Calculated properties

Tl2HgBr2 [P2_1/m, #11] by r2SCAN+rVV10 -> average QTAIM charge of Tl 0.63 e, average QTAIM charge of Hg 0.00 e, average QTAIM charge of Br -0.63 e